Computed values

- Pb2ZnO2Cl2 (space group C2/m), two-dimensional (2D) nanosheet, 2 ML: LDA VBM depth below vacuum 5.9 eV
- InGa3Al2N6 (10-10) surface (space group P31m), t_film = 9.6 Å: N12-SX VBM depth below vacuum 6.6 eV
- BaIn2Te4 (101) surface (space group P4/nbm), t_film = 8.1 Å: r2SCAN+D4 VBM depth below vacuum 5.4 eV
- BiSbTe3 (space group Pmn21), two-dimensional (2D) nanosheet, 2 ML: TM VBM depth below vacuum 4.9 eV
- InAlPSb (11-20) surface (space group P3m1), t_film = 8.5 Å: vdW-DF2 VBM depth below vacuum 5.2 eV
- Cd2ZnSe3 (010) surface (space group Imm2), t_film = 18.9 Å: HSE12 VBM depth below vacuum 6.4 eV
- Ca2AlGeAs (010) surface (space group P21/m), t_film = 4.2 Å: PBEsol VBM depth below vacuum 3.4 eV
- HgZnS2, (110) thin film, around 8 Å in thickness, indices relative to the ordered structure's axes: PBEsol VBM depth below vacuum 5.8 eV
- Zn2OS (110) surface (space group I-42d), t_film = 7.0 Å: HSE12 VBM depth below vacuum 6.9 eV
- SnGeSe3 (space group P21/c), two-dimensional (2D) nanosheet, 1L: rVV10 VBM depth below vacuum 5.4 eV
- ScSbO4 (space group P21/c), (001) surface, 5.3 Å film: r2SCAN VBM depth below vacuum 7.2 eV
- Cs2Li3Br5 (space group C2/m), (010) surface, 4.3 Å film: PBEsol VBM depth below vacuum 6.5 eV
- HfSn4S9Se (space group Cm), sheet, 1 layer: r2SCAN+D3(BJ)-ATM VBM depth below vacuum 6.5 eV
- NiSe2 (space group P-3m1), sheet, 1 layer: r2SCAN VBM depth below vacuum 5.1 eV
- KTlCl2 (110) surface (space group Fm-3m), t_film = 5.3 Å: PBEsol VBM depth below vacuum 5.6 eV
- BiSO3F (010) surface (space group P21/m), t_film = 3.5 Å: r2SCAN VBM depth below vacuum 6.3 eV
- Hg3ZnTe4 (space group R3m), (11-20) surface, 4.5 Å film: HSE06 VBM depth below vacuum 5.6 eV
- YPdAs (11-20) surface (space group P63mc), t_film = 4.3 Å: HSE06 (remark: doubtful: this k-mesh is coarse for a metal) VBM depth below vacuum 4.9 eV
- Ba3WO6 (space group C2/m), (010) surface, 6.1 Å film: r2SCAN VBM depth below vacuum 4.4 eV
- BaScAuSe3 (010) surface (space group P21/m), t_film = 8.1 Å: r2SCAN VBM depth below vacuum 5.1 eV
- ZrSe2Br2 (space group P-1), two-dimensional (2D) nanosheet, 2 ML: SCAN+rVV10 VBM depth below vacuum 6.1 eV
- B5N4P (100) surface (space group I-4), t_film = 12.1 Å: HSEsol VBM depth below vacuum 5.7 eV
- In2Al2BAs5 (11-20) surface (space group R3m), t_film = 4.0 Å: PBEsol VBM depth below vacuum 5.3 eV
- full-Heusler Ba2AuSb (110) surface, t_film = 5.7 Å: PBEsol VBM depth below vacuum 2.9 eV